Simulation summary

InB3P4 (P-43m, No. 215), +0.8% uniaxial strain along [111] | CHGNet 0.3.0+D3(BJ) (machine-learned potential) | strain energy per atom 0.259 meV atom⁻¹ | σ (uniaxial, tension positive) 0.715 GPa
zincblende GaN (F-43m, No. 216), +1% biaxial strain in the (001) plane | optB88-vdW | strain energy per atom 1.517 meV atom⁻¹ | mean in-plane stress σ∥ (positive = tensile) 2.049 GPa